Computed values

CoPtGe (F4̄3m, #216) was studied in optB86b-vdW, where its ΔEf equals -0.18 eV per atom.

Within MACE-MPA-0 (machine-learned potential), AuNiSb (F4̄3m, #216) is found to have a ΔEf of -0.10 eV per atom.

CaLaGa₄ (Imm2, #44) was studied in vdW-DF2, where its ΔEf equals -0.50 eV per atom.

CaLaAu₂ (Fm3̄m, #225) was studied in mBEEF, where its ΔEf equals -0.93 eV per atom.

In₃GaAlP₅ (Cm, #8) was studied in r2SCAN+SOC, where its ΔEf equals -0.47 eV per atom.

Within HSE06, MgRh₂PtB (P4/mmm, #123) is found to have a ΔEf of -0.62 eV per atom.

K₂CdO₂ (I4/mmm, #139) was studied in GGA-PBEsol, where its ΔEf equals -1.14 eV per atom.

SrCu₂O₃ (Cmmm, #65) was studied in GGA-PBEsol, where its ΔEf equals -1.37 eV per atom.

CuNb₂S₆ (P1̄, #2) was studied in optPBE-vdW, where its ΔEf equals -0.71 eV per atom.

Within r²SCAN, SrTiF₆ (Fm3̄m, #225) is found to have a ΔEf of -3.93 eV per atom.

Ba₂MgCdZn₂Se₆ (C2/m, #12) was studied in WC (remark: doubtful: it includes the strain energy of another functional's geometry), where its ΔEf equals -1.18 eV per atom.

Within BLYP, SrCu₂Te₂ (I4/mmm, #139) is found to have a ΔEf of -0.62 eV per atom.

Within vdW-DF3-opt1, TlAsSe₂ (R3m, #160) is found to have a ΔEf of -0.23 eV per atom.

Within PET-OMat-S (machine-learned potential), PtAg3 (P4/mmm) is found to have a ΔEf of -0.01 eV per atom.

Within LDA, Cu2MgI4 (I-42m) (remark: doubtful: it includes the strain energy of another functional's geometry) is found to have a ΔEf of -0.77 eV per atom.

Within MACE-MPA-0 (machine-learned potential), Pb₂CdSnTe₄ (R3̄m, #166) is found to have a ΔEf of -0.37 eV per atom.

LaYSnSe (R3m) was studied in HSE06 (remark: doubtful: it includes the strain energy of another functional's geometry), where its ΔEf equals -1.48 eV per atom.

LuHfN (P6̄m2, #187) was studied in GGA-PBEsol, where its ΔEf equals -1.21 eV per atom.

Within r2SCAN+rVV10, ordered Ge₀.₇₅Sn₀.₂₅C (P6̄m2, #187) is found to have a ΔEf of 1.04 eV per atom.

NbZrCGe (P6̄m2, #187) was studied in TM, where its ΔEf equals -0.80 eV per atom.

Within vdW-DF-cx, CoPtBr₆ (R3̄, #148) (remark: doubtful: it includes the strain energy of another functional's geometry) is found to have a ΔEf of -0.46 eV per atom.

Pd₂Ni₄ZnCd₅ (I4/mmm, #139) was studied in GGA-PBEsol, where its ΔEf equals -0.14 eV per atom.

Within rVV10, WRuN (P2/m, #10) (remark: doubtful: it includes the strain energy of another functional's geometry) is found to have a ΔEf of 0.05 eV per atom.

Y4Ti4Si3Ge (I4mm) was studied in r²SCAN, where its ΔEf equals -0.75 eV per atom.